Calculated properties

Task: estimate the DFT (r2SCAN) result for Ti3Mn3GeSi2 in P-62m.
Answer: shortest Mn–Ge distance 2.46 Å, shortest Mn–Si distance 2.46 Å and shortest Ti–Si distance 2.65 Å

Task: estimate the DFT (r2SCAN) result for tetragonal RhRu₃La₂Ge₄ in P4̄m2.
Answer: bulk resistivity times mean free path along the axis where the product is largest 24.9 ×10⁻¹⁶ Ω m²

Q: What does DFT (r2SCAN) give for CaAg2Ga2 in I4/mmm?
A: The Ca 3d PDOS at EF (states/eV/Ca atom) is 0.51, the Ag 4d PDOS at EF (states/eV/Ag atom) is 0.082, the Ga 4s PDOS at EF (states/eV/Ga atom) is 0.057 and the Ga 4p PDOS at EF (states/eV/Ga atom) is 0.69.

Q: What does r²SCAN shifted to the HSE06 gap give for LaBS3 in Pna21?
A: The a-axis refractive index at 589 nm is 2.46, the n (E ∥ b, λ = 589 nm) is 2.58 and the index of refraction along c at a wavelength of 589 nm is 2.56.

Task: estimate the DFT (r2SCAN) result for Ca3Ga in P21/m.
Answer: elastic stiffness constant C44 20.3 GPa, elastic stiffness constant C55 13.3 GPa, elastic stiffness constant C66 11.0 GPa, elastic stiffness constant C15 -1.6 GPa, elastic stiffness constant C25 6.3 GPa and elastic stiffness constant C35 -7.0 GPa

Task: estimate the DFT (r2SCAN) result for monoclinic NbCr₃Ag₂S₈ in P2/m.
Answer: energy offset ΔE to the next same-spin valence band 0.25 eV

Q: What does DFT (r2SCAN) give for tetragonal Al₄Mo₂Er in I4/mmm?
A: The size of the Al NMR quadrupolar coupling CQ is 10.6 MHz and the highest Al NQR frequency is 3.15 MHz.

Q: What does DFT (r2SCAN) give for SrLa2Ag6 in P6/mmm?
A: The bulk resistivity times mean free path along the axis where the product is largest is 19.8 ×10⁻¹⁶ Ω m².

Q: What does DFT (r2SCAN) give for tetragonal RhFeCeSi₂ in I4̄m2?
A: The shortest Fe–Si distance is 2.36 Å, the shortest Rh–Si distance is 2.36 Å and the shortest Ce–Si distance is 3.16 Å.

Task: estimate the r²SCAN+rVV10 result for monoclinic C₈H₂₂I₄N₂Pb in P2₁/c.
Answer: shortest N–H distance 1.03 Å, shortest H–C distance 1.09 Å, shortest H–I distance 2.56 Å and shortest Pb–I distance 3.19 Å

Task: estimate the DFT (r2SCAN) result for LiPt2CdGa2 in P-3m1.
Answer: hyperbolic spectral bandwidth Δ(ħω) 0.00 eV and average imaginary part of the interband relative permittivity (800–2500 nm) 32

Q: What does DFT (r2SCAN) give for orthorhombic Cu₅Rh in Cmmm?
A: The EFG Vzz (Rh) is -2.52 ×10²¹ V/m² and the electric field gradient asymmetry η at the rhodium nucleus is 0.22.

Q: What does DFT (r2SCAN) give for tetragonal Eu₄Na₅Si₄O₁₆F in I4̄?
A: The Eu 5d electron count per atom (filled states) is 1.2, the DOS-weighted average of E − E_VBM over occupied Eu 5d states is -3.06 eV, the Eu 4f electron count per atom (filled states) is 6.2, the DOS-weighted average of E − E_VBM over occupied Eu 4f states is -0.79 eV, the Si 3p electron count per atom (filled states) is 0.9 and the DOS-weighted average of E − E_VBM over occupied Si 3p states is -3.87 eV.

Task: estimate the r²SCAN+rVV10 shifted to the HSE06 gap result for C2H2O4Pb in P212121.
Answer: a-axis refractive index at 589 nm 1.89, n (E ∥ b, λ = 589 nm) 1.84 and index of refraction along c at a wavelength of 589 nm 1.86

Q: What does DFT (r2SCAN) give for monoclinic ReFr₅O₆ in C2/m?
A: The E above hull is 16 meV/atom, the theoretical density is 8.23 g/cm³ and the SOC-corrected formation energy is -1.682 eV/atom.

Q: What does DFT (r2SCAN) give for rhombohedral Y₂NS in R3m?
A: The EFG Vzz (N) is -0.09 ×10²¹ V/m², the electric field gradient asymmetry η at the nitrogen nucleus is 0.00, the size of the N NMR quadrupolar coupling CQ is 0.047 MHz, the highest N NQR frequency is 0.035 MHz, the EFG Vzz (S) is 2.02 ×10²¹ V/m² and the electric field gradient asymmetry η at the sulfur nucleus is 0.00.